| crystal | space group | system | functional | remark | result |
|---|---|---|---|---|---|
| Ti₆CrSb₂ | No. 38 | - | PBEsol | - | maximum distance from Cr to its first-shell neighbors 2.438 angstrom |
| Cr₃Fe₅ | No. 65 | - | PBEsol | doubtful | maximum distance from Cr to its first-shell neighbors 2.487 angstrom |
| Cr₃C₂ | No. 63 | (001) plane strained biaxially by +2% | r2SCAN | - | maximum distance from Cr to its first-shell neighbors 2.169 angstrom; out-of-plane strain normal to (001) -1.486 % |
| Ta₁₁Cr | No. 65 | 16 GPa | r2SCAN | - | maximum distance from Cr to its first-shell neighbors 2.733 angstrom; relative volume variation -6.620 % |
| CrCo₂ | No. 63 | (001) plane strained biaxially by -2% | r2SCAN | - | maximum distance from Cr to its first-shell neighbors 2.433 angstrom; out-of-plane strain normal to (001) 1.175 % |
| CrCo | No. 62 | - | r2SCAN | - | maximum distance from Cr to its first-shell neighbors 2.522 angstrom |